First-principles data

[rev-vdW-DF2//r2SCAN+rVV10] (110) facet of CuCl, ligand transfer Cl* + Zn(CH3)2 → CH3* + ZnCl(CH3), which hands CH3 to a top Cu atom (originally bonded to 3 Cl), 1.60 nm² supercell (remark: not checked against measurements; the product has a lower form; the whole slab distorted, so it may not be the real surface): reaction energy ΔE = E(separated products) − E(separated reactants) = 0.70 eV, desorption energy of the product molecule = 1.02 eV
[LAK on r2SCAN geometries] a-InGaZnO4, O atom (bonded to 2 In, 1 Ga and 1 Zn; 2.61 Å from the defect) at an O vacancy with one H 3.5 Å away (charge -1; as H on metal; the missing O was bonded to 3 In and 1 Ga; the metals nearest to the vacant site are In at 1.6 Å, In at 1.8 Å, In at 2.2 Å, Zn at 3.5 Å and Ga at 3.6 Å) (remark: such values missed their lab check; a learned potential made the glass; metals trap two of the electrons, and in HSE06 such forms are almost never as stable as charge +1): C_Q(¹⁷O) = -0.90 MHz
[DFT-HSE06] α-quartz SiO2, complex formed by an arsenic dopant on a silicon site and a gallium dopant on a silicon site, charge -1, spin 1/2, about C1 symmetry, nucleus: O with 1 Si at 1.62 Å and 1 As at 1.75 Å, 1.75 Å from the atom with the most spin (remark: this charge is never the stable one): ¹⁷O isotropic hyperfine coupling constant = -39.1 MHz, ¹⁷O dipolar hyperfine coupling T (A∥ = a_iso + 2T) = -7.07 MHz, C_Q(¹⁷O) = -7.71 MHz, EFG asymmetry parameter η = 0.26, Voronoi spin population of the atom = 0.039 electrons, s-orbital spin population in the atom's PAW sphere = 0.004 electrons
[LAK on r2SCAN geometries] a-In2O3, O atom (bonded to 4 In at 2.10 to 2.54 Å), defect-free quenched configuration #5 (remark: such values missed their lab check; a learned potential made the glass): C_Q(¹⁷O) = 3.14 MHz
[DFT-HSE06] interstitial O in a TiN(001)/m-HfO2(010)/TiN(001) stack with an excess of 3.7 O per nm², sheet concentration of 9.4×10¹³ cm⁻² in monoclinic-phase HfO2, located 6.7 Å from the electrode's outer atomic plane at interface 1 (remark: one site in one model): charge state adopted at the electrode's Fermi energy = -2 e, Bader charge transfer from defect to electrode, in electrons gained by the electrode = -0.84, distance from the O atom to its nearest bonded neighbour, Hf = 2.100 Å, atoms-in-molecules (AIM) net charge on the oxygen atom = -1.38 e
[r2SCAN on r2SCAN+rVV10 geometries] nonpolar o-phase (Pbcn) ZrO2 (010) film with 6 layers of metal ions and vacuum on both sides, Miller indices referred to a 5.0 × 5.6 × 5.2 Å cell, clean surface (remark: not checked against measurements; the Pbcn crystal isn't quite a minimum; it may have no barrier to the lower form; only metastable): surface energy γ (mean of both faces) = 2.6 J/m2, ΔE_tot w.r.t. the bulk P21/c phase = 829.1 meV per cation
[PBEsol on r2SCAN+rVV10 geometries] unsupported 6-cation-layer (001) slab cleaved from ferroelectric o-Hf0.5Zr0.5O2 (Pca21), P along c, Hf and Zr in alternate planes, 1×2 periodicity, 2 OH⁻ on the positive polar surface and 2 H⁺ on the negative polar surface, doping 1 Ba_Hf and 1 V_O per 53 Å², dopant sites in the top cation layer of the negative polar surface (remark: not checked against measurements): dopant solution energy per Ba atom, rock-salt BaO consumed and monoclinic HfO2 released = -2.066 eV per Ba
[DFT-HSE06] ordered Hf0.5Zr0.5O2 (space group Pc), complex formed by a magnesium dopant on a hafnium site and a hydrogen interstitial, spin magnetic moments of 1 and 0 μB in charge states -2 and -3, respectively (remark: one charge is never the lowest (negative U); the pair isn't bound at some charges; the host also self-traps holes; such energies were too low in their lab check): E_em^vert (h⁺ capture, initial q = -3) = 0.94 eV
[harmonic transition-state theory on rev-vdW-DF2] loss of one Cl atom from adsorbed RhCl(PF3)2 to the Rh(211) surface, leaving Rh(PF3)2* and Cl*, at a silicon precoverage of 4.5 atoms per nm², supercell area of 1.78 nm² (remark: this method missed its lab check on clean surfaces' barriers; the barrier may be far too high, as the path may not begin at the reactant's lowest pose; the barrier may be far too high, as the top wasn't joined to the reactant; no saddle, as the path falls straight to the products; may be too fast, as any rise to the separated fragments isn't counted): common logarithm of the reaction probability per molecule striking the surface from the gas at 300 °C = 0.0
[DFT-r2SCAN] Si substitution for Ta at the (10-12) TB in WC-type TaN, Ta substitutional site, 1.1 Å off the boundary plane, 1 solute/0.69 nm² (remark: not checked against measurements): segregation energy relative to a substitutional site in bulk TaN (negative = favorable segregation) = -0.34 eV
[r2SCAN + T-matrix] α-Al2O3 (space group R-3c), carbon dopant on an aluminum site, charge state 0, 1 unpaired spin, C displaced from the lattice site (remark: not checked against measurements; leaves out scattering by the defect's spin or reorientation): lowest-lying phonon scattering resonance frequency, phase-shift derived, sharp or broad = 8.7 THz
[r2SCAN with half a core hole] amorphous indium zinc oxide with an atomic In:Zn ratio of 1:3, O atom (neighbours Zn at 1.98 Å (which has 4 O), Zn at 2.04 Å (4 O), In at 2.20 Å (6 O), In at 2.24 Å (5 O)), quenched structure 6, no defects, broadening of 1 eV, energy axis shifted so the ZnO peak matches experiment (remark: such values missed their lab check; a learned potential made the glass): onset energy of the oxygen K-edge NEXAFS spectrum at the 0.25 Mb level = 531.49 eV, center of mass of the O K-edge XAS spectrum between 528 and 548 eV = 538.43 eV, O K-edge XAS peak position (1st of 2 peaks) = 533.3 eV, position of the 2nd of 2 oxygen K-edge absorption peaks = 536.9 eV
[r2SCAN on HSE06 geometries] tetragonal SrTiO3, molybdenum dopant on a titanium site, charge 0, spin 1, about C4h symmetry, nucleus: Mo with 6 O at 1.96 to 2.02 Å, part of the defect and with the most spin (remark: not checked against measurements; some of the distortion may be the host's own): ⁹⁵Mo nuclear quadrupole coupling constant = 2.09 MHz
[RPBE//rev-vdW-DF2] the reaction Al(CH3)F2* → Al(CH3)F* + F* on Al-terminated D023-ZrAl3(110): forward barrier E_a,fwd, referenced to the adsorbed reactant = 0.39 eV, transition-state level on the energy profile, with the gas-phase reactant as zero = -0.97 eV
[CCSD(T)//ωB97X-D3(BJ)] reaction of RuO(OH)F3 with H2O to form RuO(OH)2F2 and HF in the gas phase (remark: the same calculation in ωB97M-V missed its lab check on activation energies; its basis overbinds saddles with such heavy atoms, so the barrier is probably too low): activation enthalpy at 298 K relative to the separated reactants on the singlet surface = 1.0 kJ mol⁻¹
[PBEsol on HSE06 geometries] HfO2 (space group Pca21), Sc on Hf's site next to Si on Hf's site, charge 0, spin 1/2, about C1 symmetry, nucleus: Hf with 7 O at 2.05 to 2.37 Å, 3.57 Å from the atom with the most spin (remark: a lower, rearranged state exists; the electron may be partly the host's own): Voronoi spin population of the atom = -0.001 electrons
[HSE06 on r2SCAN geometries] amorphous Ga-Zn oxide (Ga:Zn = 5:1), O atom (bonded to 3 Ga; 3.24 Å from the defect) at interstitial H (charge -1; as a hydroxyl; nearest metals Ga at 2.3 Å, Ga at 2.5 Å, Ga at 2.6 Å, Zn at 2.7 Å and Ga at 2.9 Å) (remark: such values missed their lab check; a learned potential made the glass; metals trap two of the electrons): C_Q(¹⁷O) = 4.62 MHz
[HSE06-D3(BJ) on r2SCAN+rVV10 geometries] one O2 molecule on free-standing monolayer 1H-MoS2 with one Mo vacancy, dissociated and chemisorbed (remark: one such state, which may not be the lowest): net spin magnetic moment μ_s = 2 μB, calculated occupied–unoccupied gap at the Brillouin-zone centre (80-atom periodic sheet) = 0.63 eV
[rev-vdW-DF2 on r2SCAN+rVV10 geometries] GeSe (amorphous), reaction Ge-Ge + NH3 → Ge-NH2 + H-Ge of one molecule with one Ge-Ge bond, 3 typical bonds, averaged (remark: barely checked against measurements; a learned potential made the glass; probably about 0.2 eV too low, to judge by coupled cluster on molecules; many such bonds gave no path; at some sites the attacked bond doesn't fully break; at some sites it includes a lasting rearrangement of the glass): barrier height ΔE‡ relative to the infinitely separated molecule and glass = 2.27 eV
[harmonic transition-state theory on rev-vdW-DF2] the reaction Ru(chd)(CO)3* → Ru(chd)(CO)2* + CO* on Ru(10-15) precovered with 11.8 H per nm², 1.69 nm² cell, chd: 1,3-cyclohexadiene (remark: this method missed its lab check on clean surfaces' barriers; no saddle, as the path falls straight to the products; may be too fast, as any rise to the separated fragments isn't counted): log10(reaction probability per collision from the gas) at 300 °C, site blocking by the layer ignored = 0.0
[r2SCAN with semicore states] amorphous indium gallium zinc oxide with an atomic ratio of In:Ga:Zn = 3:1:1, O atom (bonded to 2 In and 2 Zn at 1.94 to 2.29 Å), defect-free quenched configuration #6 (remark: such values missed their lab check; a learned potential made the glass): C_Q(¹⁷O) = -1.71 MHz
[rev-vdW-DF2] the reaction CH3CCHC(CH2)O* → CH2CCHC(CH2)O* + H* on Al/Cu-terminated η2-CuAl(001) (axes b < c < a) (remark: this method missed its lab check): forward barrier E_a,fwd, referenced to the adsorbed reactant = 1.38 eV
[DFT-r2SCAN] niobium carbide (NbC) (space group Fm-3m), V_C–N complex, N at a site neighboring 6 Nb (remark: rough, from a coarse k-mesh): V_rel = -0.6 Å3
[r2SCAN ΔSCF] orthorhombic Hf0.5Zr0.5O2 between W(001) electrodes with 6.0 more O per nm², O atom (bonded to 2 Zr at 2.11 to 2.18 Å and 1 W at 2.11 Å; 1.8 Å from the defect's centre; 2.0 Å into the orthorhombic Hf0.5Zr0.5O2 from the electrode's outer plane that the polarization points towards) at an O vacancy (2.1 Å into the orthorhombic Hf0.5Zr0.5O2 from the electrode's outer plane that the polarization points towards) in a stack (remark: atoms' shifts narrowly missed their lab check; one small model of the interface; the stack has a lower, rebuilt form; the oxide's binding energies are probably too high): O 1s BE (vs. E_F, calibrated to one measured line) = 530.38 eV